Simulation summary

| formula | space group | functional | result |
|---|---|---|---|
| PdHgRb<sub>2</sub>Cl<sub>6</sub> | I4/mmm | HSE | theoretical direct gap E<sub>g</sub>^dir 2.16 eV; theoretical E<sub>gap</sub> with SO coupling 1.87 eV; theoretical minimum vertical band gap in the presence of SOC 2.17 eV |
| Ba2ZnO3 | C2/c | r²SCAN | effective mass of electrons 0.42 mₑ |
| Hf3V3N | Fd-3m | r²SCAN | magnetic moment per atom 0.01 μ_B/atom |
| B-type AlP3O9 | P21/c | r2SCAN shifted to the HSE06 gap | lowest photon energy with direct absorption coefficient α<sub>dir</sub> ≥ 1 μm⁻¹ 8.90 eV; theoretical blueshift of the absorption onset from the bandgap 0.97 eV; lowest photon energy with direct absorption coefficient α<sub>dir</sub> ≥ 10 μm⁻¹ 9.72 eV; direct absorption coefficient at 589 nm 0.00 per μm; photovoltaic efficiency limit of a 0.5 μm film from direct optical transitions 0.0 % |
| Sn<sub>3</sub>InMg<sub>2</sub> | Cmmm | r²SCAN | unscreened Drude plasma frequency ħω_p 8.12 eV; minimum Drude plasma frequency over polarization directions 7.35 eV; lowest-energy plasmon 12.67 eV; Q<sub>LSP</sub> (−ε′/ε″) at 633 nm 1.5; solar absorptance of an opaque sample 17 %; VLT (10 nm film) 17 % |
| CuBaSi<sub>2</sub>O<sub>6</sub> | I4<sub>1</sub>/acd | r2SCAN+U | theoretical electronic band gap 2.61 eV |
| Pu<sub>2</sub>TeF<sub>4</sub> | R-3m | r²SCAN | formation energy per atom -3.53 eV per atom |
| Zn<sub>2</sub>Zr<sub>2</sub>C | R-3m | r²SCAN | real permittivity ε′ at 633 nm -5.8; absorptive part ε<sub>2</sub> of the complex permittivity for 633 nm light 31 |